Crystal  Functional  Remark  Result
Mo (110) [Im-3m] with an Er (0001) [P6_3/mmc] overlayer  r²SCAN+rVV10  -  interface separation energy 3.63 J/m^2; smallest cross-interface atomic separation 2.76 Å; contact potential difference -1.34 eV
BaHCl (001) [P4/nmm] with a Cs2HgO2 (001) [I4/mmm] overlayer  r²SCAN+rVV10  -  interface separation energy 0.197 J/m^2; smallest cross-interface atomic separation 3.41 Å; interface dipole potential step ΔV -0.912 eV
V3B4 (001) [Immm] with a Mo3Ge (100) [Pm-3n] overlayer  r²SCAN+rVV10  -  interface separation energy 5.06 J/m^2; smallest cross-interface atomic separation 2.31 Å; contact potential difference -0.0667 eV
TaAs2 (10-1) [C2/m] with a Sn (101) [I4_1/amd] overlayer, fit 3  r²SCAN+rVV10  -  interface separation energy 1.09 J/m^2; smallest cross-interface atomic separation 2.71 Å; contact potential difference -1.00 eV
P63/mmc GaS(0001) on Fd-3m Si(110), fit 2  r²SCAN+rVV10  -  interface separation energy 0.199 J/m^2; smallest cross-interface atomic separation 3.41 Å; interface dipole potential step ΔV -0.183 eV
Li2S (111) [Fm-3m] with a NbN (10-10) [P-6m2] overlayer  r²SCAN+rVV10  this method failed a lab check: work of separation  interface separation energy 0.422 J/m^2
Pnma BaCO3(100) on R-3 ZnTiO3(0001)  r²SCAN+rVV10  -  interface separation energy 0.873 J/m^2; smallest cross-interface atomic separation 2.13 Å; interface dipole potential step ΔV -0.0313 eV
CuZn(110) on MoN(10−10) (δ-MoN structure)  r²SCAN+rVV10  -  work of interfacial separation per unit area 1.82 J/m^2; adhesion work (no more than twice the surface energy of the metal) 1.82 J/m^2; wetting angle θ 82.7 deg; equilibrium interface separation deq 1.74 Å
Ca (100) [Fm-3m] with a V (100) [Im-3m] overlayer  r²SCAN+rVV10  -  interface separation energy 1.50 J/m^2; smallest cross-interface atomic separation 2.91 Å; contact potential difference 1.14 eV
Ag2GeS3 (110) [Cmc2_1] with an In (001) [I4/mmm] overlayer  r²SCAN+rVV10  this method failed a lab check: work of separation  interface separation energy 0.800 J/m^2
TlBiS2 (10-11) [R-3m] with a MgS (100) [Fm-3m] overlayer, fit 2  r²SCAN+rVV10  -  interface separation energy 0.332 J/m^2; smallest cross-interface atomic separation 2.69 Å; interface dipole potential step ΔV 0.536 eV
MgAu (110) [Pm-3m] with a ZrSi2 (021) [Cmcm] overlayer  r²SCAN+rVV10  -  interface separation energy 1.91 J/m^2; smallest cross-interface atomic separation 2.43 Å; contact potential difference 0.631 eV
SrTiO3 (100) [Pm-3m] with a TlInS2 (0001) [P6_3/mmc] overlayer  r²SCAN+rVV10  -  interface separation energy 0.239 J/m^2; smallest cross-interface atomic separation 3.07 Å; interface dipole potential step ΔV 0.361 eV
CuInS2 (101) [I-42d] with a SiB3 (010) [Imma] overlayer  r²SCAN+rVV10  -  interface separation energy 1.86 J/m^2; smallest cross-interface atomic separation 1.93 Å; interface dipole potential step ΔV -0.491 eV
Pd (100) [Fm-3m] with a Cu (100) [Fm-3m] overlayer  r²SCAN+rVV10  -  interface separation energy 3.86 J/m^2; smallest cross-interface atomic separation 2.46 Å; contact potential difference -0.565 eV
Y2O3 (110) [Ia-3] with a PbS (110) [Fm-3m] overlayer  r²SCAN+rVV10  -  interface separation energy 0.794 J/m^2; smallest cross-interface atomic separation 2.27 Å; interface dipole potential step ΔV 0.981 eV